DFT results

Calculations on a Pt-for-Ga substitution in gallium mononitride (charge +1, spin 1, about Cs symmetry, nucleus: N with 3 Ga at 1.94 to 1.99 Å and 1 Pt at 2.03 Å, 2.03 Å from the atom with the most spin, mean of 2 alike) with r²SCAN on HSE06 geometries (remark: the ground state is unsure) yield a quadrupolar coupling constant C$_{Q}$ for nitrogen-14 of 1.97 MHz and a Voronoi spin population of the atom of 0.240 electrons. With r²SCAN on HSE06 geometries, we obtain for a complex of a Li-for-Mg substitution and a N-for-O substitution in magnesium monoxide (charge 0, spin 1, about C2v symmetry, nucleus: N with 5 Mg at 2.19 to 2.25 Å and 1 Li at 2.28 Å, part of the defect and with the most spin) a quadrupolar coupling constant C$_{Q}$ for nitrogen-14 of -7.01 MHz and a Voronoi spin population of the atom of 1.501 electrons. With r²SCAN on HSE06 geometries, we obtain for a complex of a Ca-for-Al substitution and a Si-for-Al substitution in aluminium nitride (charge +1, spin 1/2, about C1 symmetry, nucleus: N with 4 Al at 1.86 to 1.90 Å, 2.79 Å from the atom with the most spin) a quadrupolar coupling constant C$_{Q}$ for nitrogen-14 of 0.11 MHz and a Voronoi spin population of the atom of 0.060 electrons. Calculations on a Cu-for-B substitution in cubic boron nitride [F-43m] (charge 0, spin 1, about C2v symmetry, nucleus: N with 4 B at 1.55 to 1.57 Å, 3.98 Å from the atom with the most spin, mean of 2 alike) with r²SCAN on HSE06 geometries yield a quadrupolar coupling constant C$_{Q}$ for nitrogen-14 of -0.12 MHz and a Voronoi spin population of the atom of 0.029 electrons. With r²SCAN on HSE06 geometries, we obtain for a complex of N on the O site and O on the N site in orthorhombic disilicon dinitride oxide [Cmc2$_{1}$] (charge +1, spin 1/2, about C1 symmetry, nucleus: N with 3 Si at 1.69 to 1.74 Å, 2.78 Å from the atom with the most spin) a quadrupolar coupling constant C$_{Q}$ for nitrogen-14 of -1.90 MHz and a Voronoi spin population of the atom of 0.038 electrons. With r²SCAN on HSE06 geometries, we obtain for a complex of an Al substitutional and a N substitutional in diamond (carbon) (charge -1, spin 1/2, about Cs symmetry, nucleus: N with 2 C at 1.41 Å and 1 Al at 1.71 Å, part of the defect, 1.99 Å from the atom with the most spin) a quadrupolar coupling constant C$_{Q}$ for nitrogen-14 of 4.61 MHz and a Voronoi spin population of the atom of 0.198 electrons.